bare Ru(0001) surface, ordered monolayer of C6H6O (R-OH → RO* + ½ H2, R = phenyl), 3.17 molecules per nm², 1 per cell | rev-vdW-DF2 (remark: this kind of calculation missed its lab check; such changes were mostly too negative; a ring has leant over, and binds through its carbons) | work function difference (coated minus uncoated) -1.43 eV
monoclinic HfO2 (No. 14), substitutional P on the O site, threefold O site, charge +1, P relaxed off the site, like an interstitial beside a vacancy | HSE | phosphorus–hafnium separation (3rd closest Hf atom neighbouring P or its initial position) 2.53 Å | stretching constant k(P–Hf) for the 3rd nearest Hf among atoms neighboring P or its starting site 6.9 eV/Å² | P–O distance for the 2nd nearest O atom among the neighbors of P and of its initial site 2.58 Å | spring constant for stretching between phosphorus and the 2nd closest oxygen atom adjacent to it or to its initial position 1.2 eV/Å² | phosphorus–oxygen separation (3rd closest O atom neighbouring P or its initial position) 3.06 Å | stretching constant k(P–O) for the 3rd nearest O among atoms neighboring P or its starting site 1.4 eV/Å²
amorphous Ga2O3, O atom (neighbours Ga at 1.89 Å (which has 4 O), Ga at 1.91 Å (4 O), Ga at 2.01 Å (5 O); 1.68 Å from the defect) at an O vacancy (charge +2; the missing O was bonded to 3 Ga; nearest metals Ga at 1.6 Å, Ga at 2.0 Å, Ga at 2.1 Å, Ga at 3.6 Å and Ga at 3.6 Å) | HSE06 ΔSCF on r2SCAN geometries (remark: not checked against measurements; a learned potential made the glass; includes a lasting rearrangement of the glass; without the cell's charged background, about 0.2 eV higher per unit of positive charge) | O 1s core-level binding energy shift relative to the O average in the defect-free film 0.08 eV
diamond cubic Si (No. 227), Te–As defect pair (Te_Si–As_Si), net spin 1 μB at charge +2 and 0 μB at charge +1 | HISS (remark: it has rearranged away from the named sites; the pair isn't bound at some charges; this method missed its lab check) | transition level ε(+2/+1) measured from the VBM 0.29 eV | transition level ε(+2/+1) measured down from the CBM 1.13 eV